Q: What does DFT-PBE give for ScTi6Sn6 [P6/mmm]?
A: The density of states within about 0.4 eV of the Fermi level is 1.000 states/eV per atom.

Task: estimate the r²SCAN+SOC result for NbWTi2O8 [Cm] (+1% biaxial strain in the (001) plane).
Answer: density of states within about 0.4 eV of the Fermi level 0.153 states/eV per atom

Q: What does DFT-PBE give for Ba2SrNb3O9 [P-3m1]?
A: The density of states within about 0.4 eV of the Fermi level is 0.256 states/eV per atom.

Q: What does DFT-PBE give for ordered Ge0.75Si1.25C [Pm] (at 5 GPa)?
A: The density of states within about 0.4 eV of the Fermi level is 0.177 states/eV per atom.